Formula, Symmetry, Case, Method, Remark, Result
H/diamond(001)-(2×1), -, "neutral S atom on C's site, 1.01 nm² cell", HSE06-D3(BJ)//r2SCAN+rVV10, r2SCAN+rVV10 missed its lab check; a carrier lies partly on the slab's underside; its electronic state is in doubt; the dopant has lost some of that site's bonds, "segregation energy from the ninth to the second atomic layer, negative if favourable -5.21 eV; segregation energy from the ninth to the third atomic layer (under a dimer row), negative if favourable -1.41 eV"
a-In–Ga–Zn–O with cation ratio In:Ga:Zn = 3:1:1, -, "Zn atom (neighbours O at 1.96, 1.99 and 2.04 Å; H at 1.60 Å; nearest metal In at 3.06 Å; 1.6 Å from the defect) at an O vacancy holding one H (charge -1; as H on metal; the missing O was bonded to 2 In and 2 Zn; nearest metals Zn at 1.7 Å, In at 2.2 Å, Zn at 2.3 Å, In at 2.6 Å and Zn at 3.7 Å)", r2SCAN ΔSCF, "not checked against measurements; a learned potential made the glass; it may ionize in a larger cell; metals trap two of the electrons, and in HSE06 such forms are almost never as stable as charge +1; without the cell's charged background, about 0.2 eV higher per unit of positive charge", Zn 2p XPS binding energy shift vs. the mean over Zn atoms in the defect-free film -0.24 eV
amorphous In-Ga-Zn oxide (In:Ga:Zn = 1:2:1), -, "H atom (neighbours Zn at 1.80 Å (which has 4 O), In at 1.97 Å (5 O), In at 2.34 Å (5 O); nearest O at 2.27 and 2.35 Å) at an O vacancy holding one H (charge 0; as H on metal; the missing O was bonded to 1 In, 2 Ga and 1 Zn; nearest metals Ga at 1.8 Å, In at 1.9 Å, Zn at 2.6 Å, Ga at 2.6 Å and In at 3.6 Å)", HSE06 on r2SCAN geometries, not checked against measurements; a learned potential made the glass; this form is never the stable one in HSE06, isotropic hyperfine coupling a_iso(¹H) 101 MHz; ¹H hyperfine interaction along the principal axis of weakest coupling 97.0 MHz; principal hyperfine parameter Aii of ¹H (second largest in magnitude) 98.0 MHz; largest-magnitude eigenvalue of the ¹H hyperfine matrix 107 MHz
gas-phase dissociation HfCp(NMe2)3⁺ → HfCp(NMe2)2 + NMe2⁺ (rearranged), -, -, ωB97M-V//ωB97X-D3(BJ), not checked against measurements, ΔE_diss(0 K) 2.92 eV
alpha-Al2O3, -, "arsenic incorporated on the oxygen sublattice, net spin 0 μB at charge +3 and 1 μB at charge +2, in a metastable form at charge +2", DD-r2SCAN, it has rearranged away from the named sites; one charge is never the lowest (negative U); such values missed their lab check, "lattice relaxation energy in charge state +3, starting from the relaxed structure of charge state +2 2.07 eV; HR factor, q = +3, starting at the q = +2 geometry 50; effective vibrational energy ħΩ of the charge +3 state along the +3/+2 configuration coordinate 36 meV; lattice relaxation energy in charge state +2, starting from the relaxed structure of charge state +3 1.92 eV; HR factor, q = +2, starting at the q = +3 geometry 53; effective vibrational energy ħΩ of the charge +2 state along the +3/+2 configuration coordinate 31 meV"
H interstitial in 4:1:1 (In:Ga:Sn) amorphous In-Ga-Sn oxide, -, mean over samples, HSE06 (relaxed in HSE06), "a learned potential made the glass; the activation energy is too high, to judge by measurements on In-Ga-Zn oxides", "effective long-range hopping barrier with the deepest site as energy zero, charge +1 1.42 eV"
bixbyite In2O3, Ia-3, "chromium incorporated on the indium sublattice, charge +2, spin 1/2, on the In site with 6 O at a mean 2.19 Å, about C2 symmetry, nucleus: In with 6 O at 2.16 to 2.33 Å, 3.73 Å from the atom with the most spin, mean of 2 alike", PBEsol on HSE06 geometries, the isotropic part lacks core polarization, A_iso(¹¹⁵In) 14.7 MHz; axial hyperfine parameter b for indium-115 (with A∥ = a + 2b) 0.87 MHz
aqueous oxidation of the Si-Sb bond of SiH2(OH)-SbH2 (a cluster model of antimony-doped silicon) by H2SO5, -, "3 further explicit waters, etchant at 1 mol/L, its parts already together, one-step oxidation", LC-ωPBE-D3(BJ)/SMD//B3LYP-D4, this method missed its lab check; a lower path may exist, "effective activation Gibbs energy at 25 °C (maximum rise above the lowest preceding minimum, reactants included) 65.6 kJ mol⁻¹; per-bond log10 TST rate (rate in s⁻¹) for 1 M preassociated etchant at T = 25 °C 1.3"
wurtzite GaN with Li on 2.08% of the cation sites and Hf on 4.17% of the cation sites, -, "stress-free, one quasi-random Ga45Hf2LiN48 cell, uniform polarization reversal through the layered hexagonal structure", r2SCAN+rVV10, this method missed its lab check; real films switch at far lower fields, "Ec,int from the path's maximum slope, forward direction 34.9 MV/cm; ideal coercive field from the steepest point of the switching energy profile, backward 34.9 MV/cm"
polar orthorhombic ZrO2 (space group 29) with cation-site Ga at 12.5% and compensating O vacancies on 3.12% of the O sublattice, -, "(111) film at +2% biaxial strain, one quasi-random Zr28Ga4O62 cell, uniform polarization reversal with oxygen crossing the cation planes, through Pbcm", HSE06 on r2SCAN+rVV10 geometries, not checked against measurements; the polar phase is strongly distorted; includes an atom's hop to another site, barrier height for polarization switching 160.4 meV per formula unit
aqueous Si-N bond-breaking etch reaction between two HF molecules and the SiH(OH)2-NHSiH3 cluster model of SiN_x, -, "3 further explicit waters, etchant at 1 mol/L, its parts already together, associative path", PBE0-D3(BJ)/SMD//B3LYP-D4, "this method missed its lab check; in ωB97M-V/SMD it lies below a neighboring minimum, so is no barrier from that side", ΔG(isolated reactants → transition state 2) for cleavage of the Si–N bond at 25 °C -8.9 kJ mol⁻¹
monoclinic HfO2, -, "complex of an interstitial hydrogen atom and niobium incorporated on the hafnium sublattice, in its lowest form at each charge", HSE06, the supercell may bias an open shell's anisotropy; not checked against measurements, "ε(+1/0) − E_VBM at ΔV/V = -1.5% (hydrostatic) 3.568 eV; ε(+1/0) − E_VBM at ΔV/V = +1.5% (hydrostatic) 3.607 eV; (+1/0) charge transition level above the VBM at -2% biaxial strain in the (001) plane 3.670 eV; (+1/0) charge transition level above the VBM at +2% biaxial strain in the (001) plane 3.551 eV; thermodynamic transition level ε(+1/0) relative to the valence band maximum, uniaxial stress along [100] giving -1% strain 3.588 eV; thermodynamic transition level ε(+1/0) relative to the valence band maximum, uniaxial stress along [100] giving +1% strain 3.562 eV"
(101)-oriented α-cristobalite SiO2 with surface fluorine at an areal density of 4.9 × 10¹⁴ cm⁻², -, "one impact of a neutral 25 eV Ar atom, incident along the normal, on a line that passes 0.67 Å from F 0.9 Å above the top and 1.21 Å from Si 0.6 Å below the top, slab at 0 K, depths below the host's highest atom, negative above it", r2SCAN molecular dynamics, "one trajectory, not a mean", potential energy change at 54.7 fs 11.12 eV; potential energy change at 102.6 fs 14.29 eV; potential energy change at 122.7 fs 13.24 eV; potential energy change at 141.4 fs 12.77 eV; potential energy change at 177.4 fs 11.10 eV; potential energy change at 219.4 fs 11.14 eV
gaseous GeMe2Et, -, name: ethyldimethylgermanium, binary-encounter-Bethe (BEB) theory on G0W0 levels//ωB97X-D3(BJ), not checked against measurements, "electron-impact ionization rate constant (Maxwellian EEDF, Te = 2 eV) 7.4e-16 m³/s; electron-impact ionization rate constant (Maxwellian EEDF, Te = 3 eV) 4.7e-15 m³/s; electron-impact ionization rate constant (Maxwellian EEDF, Te = 5 eV) 2.7e-14 m³/s; electron-impact ionization rate constant (Maxwellian EEDF, Te = 10 eV) 1.3e-13 m³/s"
a-In–Ga–Zn–O with cation ratio In:Ga:Zn = 2:1:3, -, "O atom (bonded to 2 In and 1 Zn; 2.46 Å from the defect) at an O vacancy with two H 3.6 and 3.9 Å away (charge +2; as one H on metal and a hydroxyl; the missing O was bonded to 1 In and 3 Zn; the metals nearest to the vacant site are Zn at 1.7 Å, Zn at 2.2 Å, Zn at 2.2 Å, In at 2.5 Å and Zn at 3.0 Å)", LAK on r2SCAN geometries, such values missed their lab check; a learned potential made the glass, ¹⁷O quadrupole coupling C_Q (eQV_zz/h) 5.12 MHz
aqueous oxidation of the Si-Sb bond of SiH2(OH)-SbH2 (a cluster model of antimony-doped silicon) by H2O2 with HCl, -, "3 further explicit waters, etchant at 1 mol/L, its parts already together, multistep oxidation", ωB97M-V/SMD//B3LYP-D4, "this method missed its lab check; probably too high, as this functional overestimates saddles with a long O-O bond", "electronic energy of the second transition state relative to the separated reactants (Sb-O forms, Si-Sb breaks, O-O breaks and 3 H transfers) 51.6 kJ/mol"
"Ca/Hf co-doped zinc-blende Al0.67Sc0.33N (8.33% Ca and 8.33% Hf, as fractions of cation sites)", -, "stress-free, one quasi-random Al24Sc16Hf4Ca4N48 cell", r2SCAN+rVV10, not checked against measurements, lattice parameter a 4.648 angstrom
TaN, Fm-3m, "(111) surface, 17.8 Å slab, cut between atomic planes 1.27 Å apart, with Ta outermost on one side and N on the other, reconstructed in a cell of 3.11 × 5.38 Å, on the side cut with Ta outermost, for the N atom 2.12 Å below the outermost atom", r2SCAN, "in r2SCAN the structure is unstable, or nearly so, even before it's strained; may depend on the slab's thickness; the slab may have begun to change phase, so it may depend on the thickness; the clean faces are a reconstruction, which may need heat to form; the slab has begun to turn into another phase", Bader charge -1.83 e; minimum N-Ta distance 2.144 angstrom
wurtzite GaN, P63mc, "Li on Ga's site next to Mn on Ga's site, charge +1, spin 1/2, about Cs symmetry, nucleus: Mn with 4 N at 1.72 to 1.83 Å, part of the defect and with the most spin", HSE06, "transition-metal guests' couplings missed their lab check; the ground state is unsure; may not be the lowest state of this charge; may be spin-contaminated; the orbital term is left out, and may be large", ⁵⁵Mn Fermi contact parameter -150 MHz; axial hyperfine constant b(⁵⁵Mn) (A∥ = A_iso + 2b) -40.6 MHz
HCOOH* dissociation to COOH* + H* at the (100) surface of iridium, -, -, rev-vdW-DF2, this method missed its lab check, barrier height from the adsorbed reactant to the transition state 0.38 eV; saddle-point energy with respect to the gaseous reactant -0.47 eV
Zr-doped SrTiO3 perovskite (1 Zr replacing Ti per 4 f.u.), -, "(111) film clamped to the lattice of SrRuO3, space group P1, pseudocubic axes a ≤ b ≤ c", LDA, "the same calculation in r2SCAN+rVV10 missed its lab check; for one orientation of the dopants; the cell is polar, so this may be a frozen ferroelectric's response; r2SCAN+rVV10 missed a lab check of how strain shifts anatase's soft mode; omits the quantum motion that keeps real SrTiO3 non-polar", Δε_soft/ε_ion along c 0.18
BiSbTe3, P2/m, "iridium incorporated on the bismuth sublattice, an ordered alloy", DD-RSH-CAM, -, "r_min(Ir–Te), charge state q = 0 2.67 angstrom; displacement of Ir from the lattice site in charge state 0 0.32 angstrom"
subsurface carbon occupying an interstitial position in Ru(10-11), -, "1.5 C atoms/nm², most stable site up to 2.15 Å deep", rev-vdW-DF2, -, largest atomic displacement in the host lattice 0.98 angstrom; energy penalty for host lattice deformation 1.56 eV
bare Co(0001), -, "Co atom (bonded to 2 C, and to 4 Co of the surface) of intact adsorbed CoCp2, coverage 1.19 per nm²", r2SCAN ΔSCF on r2SCAN+rVV10 geometries, "its lab check passed, but had no case like this; partly dissociated, with a bond stretched by over 18%; its calibration, in a metal, may not carry over; at best metastable, as a reacted form is lower; about the mean of a spin-split line; less sure for a transition metal in a compound", "Co 2p3/2 binding energy (referenced to the Fermi level, calibrated to one measured line) 777.95 eV"
cyclic CCCHCHCCHCHCH adsorbed on the Rh(100) surface, -, -, rev-vdW-DF2, -, Bader net charge Q_ads -0.53 e; work function shift on adsorption at 1 adsorbate per 1.16 nm² -0.83 eV; top harmonic vibrational frequency of the adsorbed species 3044 1/cm
adsorbed SiH2Cl2 on Si-terminated Mo3Si(110) carrying 5.9 pre-adsorbed I per nm², -, 1.35 nm² cell, RPBE//rev-vdW-DF2, the same calculation in rev-vdW-DF2 missed its lab check on clean surfaces; an adsorbed state may be short-lived; it binds differently on the clean surface, "change in adsorbate binding energy from the clean surface (positive = weakened, negative = strengthened) 0.91 eV"
Ga vacancy near the pseudomorphic Al0.5Ga0.5N/GaN(0001) interface, -, "1.0 Å into the GaN from interface 1, the Ga face, (0001), of GaN against Al0.5Ga0.5N, at a site bonded to 4 N, Fermi level at the VBM of GaN, against α-Ga", r2SCAN, one site in one model; not checked against measurements, defect formation energy in charge state 0 7.40 eV; defect formation energy in charge state -1 8.31 eV; defect formation energy in charge state -2 9.63 eV; defect formation energy in charge state -3 11.37 eV
CoSi2, Fm-3m, "added S atom, having taken the site of one Co, which it pushed off", LAK + defect scattering theory, "not checked against measurements; less reliable, as a host atom has left its site; probably only metastable against splitting into two defects", residual resistivity per atomic percent in the dilute limit 21.9 μΩ cm per at.%
one Ar atom on free-standing monolayer h-BN with a ten-atom hole (two fused rings) whose 8 rim atoms each carry one H, -, "the relaxed defect's two sides differ, and one is called the upper, at the transition state for passing through", r2SCAN+rVV10, -, mean in-plane displacement of the closest N atoms away from the guest (opening widening) 0.07 angstrom
all-amorphous HfO2-on-In2O3 stack, -, added N atom (bonded to 1 In at 2.07 Å and 3 Hf at 2.12 to 2.25 Å; 1.5 Å into the amorphous HfO2 from the interface) at an O vacancy with 2 N in place of 2 O beside it (charge +3; spin moment 1 μB; 1.0 Å into the amorphous In2O3 from the interface) in a stack, PBEsol ΔSCF on HSE06 geometries, atoms' shifts narrowly missed their lab check; one small model of the interface; the mean of any spin-split line; includes a wider rearrangement of the stack; an unsure alignment; atoms move off their sites; the defect has rebonded away from its first site, N 1s BE vs. amorphous In2O3 VBM (calibrated to one measured line) 394.86 eV
Mg-on-Hf substitutional defect near the amorphous HfO2/amorphous InGaZn4O7 heterointerface, -, "0.7 Å into the amorphous HfO2 from interface 1, at a site bonded to 5 O", HISS, one site in one model; involves a charge at which the stack's own anions bond to each other; not converged with the cell's size; the same calculation in HSE06 missed its lab check, "effective electron correlation energy, U_eff, of the defect in charge state +1 -0.68 eV; effective electron correlation energy, U_eff, of the defect in charge state -1 -0.57 eV"
N vacancy close to the GaN(0001)/HfO2 interface, -, "6.2 Å into the GaN from interface 2, the N face, (000-1), of GaN against HfO2, at a site bonded to 4 Ga, Fermi level at the VBM of GaN, against N2 molecules", r2SCAN, one site in one model; not checked against measurements, defect formation energy in charge state +3 1.75 eV; defect formation energy in charge state +2 1.82 eV; defect formation energy in charge state +1 1.81 eV; defect formation energy in charge state 0 4.23 eV; defect formation energy in charge state -1 6.74 eV